Simulation summary

We ran r2SCAN+SOC on a bismuth dopant on a titanium site (Bi_Ti) (site 2 of 2) in D024 Pd3Ti [P63/mmc] (1 in 12) (remark: doubtful: it includes the strain energy of another functional's geometry) and found that its substitution energy E_sub is 2.20 eV.
We ran GAM on a phosphorus dopant on a germanium site (P_Ge) (next to 3 Si and 1 Sn) in SnGe2Si5 [Pm] (1 in 8) (remark: doubtful: it includes the strain energy of another functional's geometry) and found that its substitution energy E_sub is 0.51 eV.
When Lu substituting for Mg in MgB4 [Pnma] (1 in 8) is calculated with DFT-HSE06, the substitution energy E_sub is -0.62 eV.
When an iron dopant on a palladium site (Fe_Pd) (site 1 of 5) in AgPd14Nb [P4/mmm] (1 in 28) is calculated with DFT-PBEsol, the substitution energy E_sub is -0.28 eV.
When In substituting for Ge in TaNb2Ge2 [P4/mbm] (1 in 12) is calculated with r2SCAN+SOC (remark: doubtful: it includes the strain energy of another functional's geometry), the substitution energy E_sub is 1.55 eV.
When a tellurium dopant on a selenium site (Te_Se) (3-fold site) in Chevrel-phase Mo3Se4 (1 in 16) is calculated with r2SCAN+SOC, the substitution energy E_sub is 0.54 eV.
We ran PET-OMAD-S (machine-learned potential) on Sn substituting for Pt (site 3 of 3) in Pt3Al [P4/mbm] (1 in 24) (remark: doubtful: a label or description may not fit the structure that was computed) and found that its substitution energy E_sub is -0.09 eV.
When a lead dopant on an indium site (Pb_In) (next to 4 N) in AlIn3N3P [P3m1] (1 in 12) is calculated with DFT-r2SCAN, the substitution energy E_sub is 2.32 eV.
We ran DFT-PBEsol on Pt substituting for Cu in Ti5Cu [Cmmm] (1 in 6) and found that its substitution energy E_sub is -1.93 eV.
When a copper dopant on an iridium site (Cu_Ir) in InRhIrZr [I-4m2] (1 in 8) is calculated with DFT-r2SCAN, the substitution energy E_sub is 1.47 eV.
When a nickel dopant on a palladium site (Ni_Pd) (4-fold site) in Pd3PtSr2Si4 [C222] (1 in 9) is calculated with DFT-r2SCAN, the substitution energy E_sub is 0.54 eV.
When a vanadium dopant on a titanium site (next to 8 Rh and 4 Ti) in Rh2IrTi3 [P4/mmm] (1 in 12) is calculated with PET-OMat-S (machine-learned potential), the substitution energy E_sub is 1.00 eV.
When a tin dopant on an aluminum site (Sn_Al) (next to 2 Co and 6 Fe) in Al2CoFe [Pmma] (1 in 16) is calculated with SevenNet-0 (machine-learned potential), the substitution energy E_sub is 1.30 eV.
When a rhodium dopant on a tantalum site (Rh_Ta) in double perovskite TaAlSr2O6 [Fm-3m] (1 in 4) is calculated with MACE-MPA-0 (machine-learned potential), the substitution energy E_sub is 9.39 eV.
We ran DFT-HSE06 on Se substituting for I (site 3 of 3) in Ba4PI5 [P-1] (1 in 15) and found that its substitution energy E_sub is 1.13 eV.
We ran DFT-HSE06 on a silicon dopant on an aluminum site (Si_Al) in Al3WHf2 [R-3m] (1 in 12) and found that its substitution energy E_sub is -0.17 eV.
We ran DFT-HSE06 on a cesium dopant on a sodium site (Cs_Na) in VNa2KO4 [I-42m] (1 in 8) and found that its substitution energy E_sub is 0.81 eV.
We ran PET-OMat-S (machine-learned potential) on a zinc dopant on a gallium site (Zn_Ga) in Ga6RuSr2 [P-3] (1 in 18) and found that its substitution energy E_sub is 0.30 eV.
We ran MACE-MPA-0 (machine-learned potential) on Hg substituting for Au (next to 2 Au, 2 In and 6 Ni) in Ni2Au2In [C2/c] (1 in 12) and found that its substitution energy E_sub is 0.29 eV.
We ran DFT-r2SCAN on Zn substituting for Ga in VRh3Ga2 [P4/mmm] (1 in 8) and found that its substitution energy E_sub is 0.25 eV.
When a zirconium dopant on a scandium site (Zr_Sc) in Sc2SbTe [R-3m] (1 in 14) is calculated with PET-OMAD-S (machine-learned potential), the substitution energy E_sub is 0.97 eV.
When Cu substituting for Au in Pt3Au2 [P-3m1] (1 in 14) is calculated with DFT-r2SCAN, the substitution energy E_sub is -0.51 eV.
We ran DFT-r2SCAN on a phosphorus dopant on a selenium site (P_Se) (site 1 of 3) in a sheet of PtHf2S3Se3 (1 in 9) and found that its substitution energy E_sub is 1.98 eV.
When a molybdenum dopant on a manganese site (Mo_Mn) in CoMn3 [P63/mmc] (1 in 18) is calculated with DFT-r2SCAN, the substitution energy E_sub is 0.27 eV.
We ran DFT (LDA) on an antimony dopant on a lead site (Sb_Pb) (5-fold site) in Pb4NaCs3 [P21/m] (1 in 16) (remark: doubtful: it includes the strain energy of another functional's geometry) and found that its substitution energy E_sub is -0.22 eV.
When a gold dopant on a molybdenum site (Au_Mo) in wolframite-type MoZnO4 (1 in 4) is calculated with rVV10 (remark: doubtful: it includes the strain energy of another functional's geometry), the substitution energy E_sub is 10.17 eV.
When a tin dopant on a silicon site (Sn_Si) (6-fold site) in Zr10Si7 [P-31m] (1 in 21) is calculated with optB86b-vdW (remark: doubtful: it includes the strain energy of another functional's geometry), the substitution energy E_sub is 1.87 eV.
We ran DFT-PBEsol on an indium dopant on a gold site (In_Au) (next to 8 Au and 4 Cu) in CuAu4 [I4/mmm] (1 in 20) and found that its substitution energy E_sub is -0.28 eV.
When Zn substituting for Ga (next to 3 As and 1 P) in In5Ga3PAs7 [Pmm2] (1 in 6) is calculated with DFT (LDA) (remark: doubtful: it includes the strain energy of another functional's geometry), the substitution energy E_sub is 0.74 eV.
We ran WC on an aluminum dopant on an indium site (Al_In) in InPt4Sr [F-43m] (1 in 4) (remark: doubtful: it includes the strain energy of another functional's geometry) and found that its substitution energy E_sub is 0.25 eV.
When As substituting for Te (next to 3 Sb) in a sheet of ScSbSe2Te (1 in 6) is calculated with DFT-HSE06 (remark: doubtful: it includes the strain energy of another functional's geometry), the substitution energy E_sub is 0.72 eV.
We ran DFT-PBEsol on a scandium dopant on an aluminum site (Sc_Al) (6-fold site) in δ-Ni2Al3 (1 in 18) and found that its substitution energy E_sub is 0.75 eV.